First-principles data

We ran PBEsol on r²SCAN+rVV10 geometries on an antipolar Pbca ZrO2 (010) slab in vacuum (6 cation layers) (indexing cell: 10.1 × 5.3 × 5.1 Å, in-plane lattice: relaxed, reference area: as cut, surfaces: bare) (remark: not checked against measurements) and found that its γ_surf (mean of both faces) is 1.6 J/m^2, its energy with respect to the bulk monoclinic (P21/c) phase is 454.9 meV per cation, its E_rel of the parent crystal (reference: bulk monoclinic P21/c) is 41.0 meV per cation and its magnitude of the vacuum potential step across the slab is 0.00 eV.

When a free-standing (112) film of 8 cation layers cut from tetragonal (P42/nmc) Hf0.5Zr0.5O2 (indexed on a 3.6 × 3.6 × 5.2 Å cell, Hf and Zr in alternate planes, with 3 × (O replaced by NH) on each face per 37 Å² cell) is calculated with PBEsol on r²SCAN+rVV10 geometries (remark: not checked against measurements), the γ_surf (mean of both faces, relative to the crystal and free NH3 and H2O at 0 K) is 2.6 J/m^2, the relative energy (references: monoclinic P21/c bulk, free NH3 and free H2O, 0 K) is 857.8 meV per cation and the E_rel of the parent crystal (reference: bulk monoclinic P21/c) is 106.6 meV per cation.